Simulation summary

Formula	Space group	Case	Functional	Remark	Surface energy [J/m2]
Pb2SSe	R-3m	(11-20) surface, 4.3 Å film	LAK	doubtful: it includes the strain energy of another functional's geometry	0.21
RuAs4(010)	P21/c, monoclinic	7.6 Å thick layer	GGA-PBEsol	doubtful: it includes the strain energy of another functional's geometry	1.36
rutile-type magnesium dihydride(001)	-	4.5 Å thick layer	r²SCAN	-	0.89
W2Mo5	C2/m	(001) surface, 15.5 Å film	EAM (force field)	-	2.83